Simulation summary

At the BLYP level, A15 V3Ir [Pm-3n, No. 223] shows a density of states within about 0.4 eV of the Fermi level of 0.865 states/eV per atom. According to r²SCAN, NbV2Ga2 [P4/mbm, No. 127] has a density of states within about 0.4 eV of the Fermi level of 0.552 states/eV per atom. At the r2SCAN+rVV10 level, SnGe3Pb5C [R3m, No. 160] shows a density of states within about 0.4 eV of the Fermi level of 0.390 states/eV per atom. At the r²SCAN level, Sr5IrSnN2 [P4/mmm] (remark: not the ground state; doubtful) shows a density of states within about 0.4 eV of the Fermi level of 0.283 states/eV per atom. At the BEEF-vdW level, a substitutional gold impurity at the zinc site (Au_Zn) in YZnGa [P63mc, No. 186] (1 of 8 replaced) shows a density of states within about 0.4 eV of the Fermi level of 0.337 states/eV per atom. According to HSEsol, TaW3S4Se4 [Pm, No. 6] has a density of states within about 0.4 eV of the Fermi level of 0.206 states/eV per atom. According to MS-B86bl, Hf2WAl3 [R-3m] has a density of states within about 0.4 eV of the Fermi level of 0.614 states/eV per atom. According to GAM, a neutral Sn-on-Au antisite (11-fold site) in Ca2Au3Sn2 [C2/m] (42-atom cell) has a density of states within about 0.4 eV of the Fermi level of 0.333 states/eV per atom. At the optPBE-vdW level, a neutral tungsten antisite on the titanium site (W_Ti) in ordered TiW0.5Mo0.5S4 [Imm2, No. 44] (calculated in a cell of 24 atoms) (remark: doubtful: the average over energy may be far from the value at the Fermi level itself, and can even change the other way) shows a density of states within about 0.4 eV of the Fermi level of 0.334 states/eV per atom. At the GGA-PBEsol level, a substitutional chlorine impurity at the selenium site (Cl_Se) in CaYSe2 [R-3m, No. 166] (1 of 14 replaced) shows a density of states within about 0.4 eV of the Fermi level of 0.369 states/eV per atom. According to HSE, a neutral platinum vacancy (V_Pt) in RuPt [P4/nmm, No. 129] (calculated in a cell of 36 atoms) has a density of states within about 0.4 eV of the Fermi level of 0.727 states/eV per atom. At the rSCAN level, a neutral aluminum vacancy (V_Al) in Mg3PdGa2Al3 [P31m, No. 157] (calculated in a cell of 27 atoms) shows a density of states within about 0.4 eV of the Fermi level of 0.355 states/eV per atom. According to rev-vdW-DF2, skutterudite BaPt4Ge12 has a density of states within about 0.4 eV of the Fermi level of 0.509 states/eV per atom. At the LDA+SOC level, Pt5PbSi [P4/mmm, No. 123] shows a density of states within about 0.4 eV of the Fermi level of 0.238 states/eV per atom. At the GGA-PBEsol level, a neutral platinum vacancy (V_Pt) (site 2 of 3) in Mg3RhPt2 [P-3m1, No. 164] (calculated in a cell of 48 atoms) shows a density of states within about 0.4 eV of the Fermi level of 0.276 states/eV per atom. According to HSE, a substitutional silver impurity at the platinum site (Ag_Pt) (next to 2 In and 10 Pt) in Pt5In [P-62m, No. 189] (1 of 30 replaced) has a density of states within about 0.4 eV of the Fermi level of 0.692 states/eV per atom. According to LDA, a substitutional rhodium impurity at the iridium site (Rh_Ir) in UIr3B2 [P6/mmm, No. 191] (1 of 18 replaced) has a density of states within about 0.4 eV of the Fermi level of 1.188 states/eV per atom, a spin polarisation near the Fermi level of 59.28 %, a net spin moment of the cell of 11.65 μB and a largest spin moment on one atom of 1.806 μB. At the HISS level, D019 WIr3 [P63/mmc] shows a density of states within about 0.4 eV of the Fermi level of 0.405 states/eV per atom. At the HSE level, a neutral Pt vacancy in Y2PtAl6Ge4 [R-3m] (52-atom cell) shows a density of states within about 0.4 eV of the Fermi level of 0.205 states/eV per atom. At the HISS level, a neutral boron vacancy (V_B) in W3B2 [P4/mbm, No. 127] (calculated in a cell of 30 atoms) shows a density of states within about 0.4 eV of the Fermi level of 0.322 states/eV per atom. At the rev-vdW-DF2 level, a neutral hafnium antisite on the vanadium site (Hf_V) in Hf2Ti2VN5 [R-3m, No. 166] (calculated in a cell of 40 atoms) shows a density of states within about 0.4 eV of the Fermi level of 0.432 states/eV per atom. According to r²SCAN, a substitutional lead impurity at the germanium site (Pb_Ge) in CoTl2GeO6 [R3, No. 146] (1 of 4 replaced) has a density of states within about 0.4 eV of the Fermi level of 0.198 states/eV per atom, a spin polarisation near the Fermi level of -85.81 %, a net spin moment of the cell of 12.23 μB and a largest spin moment on one atom of 2.640 μB. At the r²SCAN level, a substitutional magnesium impurity at the manganese site (Mg_Mn) (next to 4 Ge and 4 Mn) in inverse Heusler Mn2CoGe [F-43m, No. 216] (1 of 16 replaced) (remark: doubtful: the run may have ended in a false, metastable or unconverged electronic or spin state) shows a density of states within about 0.4 eV of the Fermi level of 0.509 states/eV per atom, a spin polarisation near the Fermi level of -26.80 %, a net spin moment of the cell of 66.47 μB and a largest spin moment on one atom of 3.806 μB. At the r2SCAN+D3(BJ) level, a neutral copper antisite on the palladium site (Cu_Pd) in ordered Zr0.5Ti0.5PdCuAl [P-4m2, No. 115] (calculated in a cell of 32 atoms) shows a density of states within about 0.4 eV of the Fermi level of 0.394 states/eV per atom.